r2SCAN gives the point defect Va_Nb^0 in NbMo3 [P4/mmm] (32-site supercell) a density of states within about 0.4 eV of the Fermi level of 0.655 states/eV per atom.

r2SCAN+rVV10+SOC predicts that the point defect Va_Ta^0 in TaBSe [R-3m] (24-site supercell) has a density of states within about 0.4 eV of the Fermi level of 0.298 states/eV per atom.

r2SCAN predicts that the point defect Fe_Cu in UCu4Al8 [I4/mmm] (sublattice concentration 1/8) has a density of states within about 0.4 eV of the Fermi level of 0.409 states/eV per atom, a spin polarisation near the Fermi level of 20.19 %, a net spin moment of the cell of 6.871 μB and a largest spin moment on one atom of 2.353 μB.

rev-vdW-DF2 predicts that Pb substituting for As in filled skutterudite LaRu4As12 [Im-3] (1 in 24) has a density of states within about 0.4 eV of the Fermi level of 0.389 states/eV per atom.

v2-sregTM gives SrPdAuAsSb [P4/nmm] a density of states within about 0.4 eV of the Fermi level of 0.416 states/eV per atom.

HSEsol gives the point defect P_N (site 4 of 5) in Hf8CN5 [P1] (sublattice concentration 1/10) a density of states within about 0.4 eV of the Fermi level of 0.389 states/eV per atom.

HSE06 predicts that a neutral Ti-on-Pd antisite in TiNbPdZn [P4mm] (32-atom cell) has a density of states within about 0.4 eV of the Fermi level of 0.589 states/eV per atom.

HSE06 gives the point defect Sb_Bi (site 2 of 2) in Ba8Bi5Te [I-4] (sublattice concentration 1/10) a density of states within about 0.4 eV of the Fermi level of 0.610 states/eV per atom.

LDA predicts that a neutral Zn vacancy (site 2 of 4) in Mg3Zn8Ga [Cm] (36-atom cell) has a density of states within about 0.4 eV of the Fermi level of 0.290 states/eV per atom.

r2SCAN+SOC gives the point defect Ga_Ge in TaGe2 (tantalum digermanide) [P3212] (sublattice concentration 1/18) a density of states within about 0.4 eV of the Fermi level of 0.295 states/eV per atom.

SCAN gives a neutral P vacancy (3-fold site) in MnPdP [P31m] (27-atom cell) a density of states within about 0.4 eV of the Fermi level of 0.560 states/eV per atom, a spin polarisation near the Fermi level of -22.52 %, a net spin moment of the cell of 28.61 μB and a largest spin moment on one atom of 3.726 μB.

HSE06 gives the point defect Pt_Au in AuCu5Zn2 [Pbam] (sublattice concentration 1/4) a density of states within about 0.4 eV of the Fermi level of 0.219 states/eV per atom.

r2SCAN predicts that the point defect Zn_Cu in TiCoCu [P4/nmm] (sublattice concentration 1/8) has a density of states within about 0.4 eV of the Fermi level of 0.521 states/eV per atom, a spin polarisation near the Fermi level of -27.46 % and a largest spin moment on one atom of 1.208 μB.

MS-B86bl predicts that the point defect Va_Zn^0 in CaAg2Zn2 [I4/mmm] (25-site supercell) has a density of states within about 0.4 eV of the Fermi level of 0.432 states/eV per atom.

PBEsol gives YScFe2CGe2 [Cm] a density of states within about 0.4 eV of the Fermi level of 0.552 states/eV per atom.

HSE06+D3(BJ) gives the point defect Sc_W (next to 2 S and 4 Se) in W3ReSSe7 [P1] (sublattice concentration 1/6) a density of states within about 0.4 eV of the Fermi level of 0.264 states/eV per atom.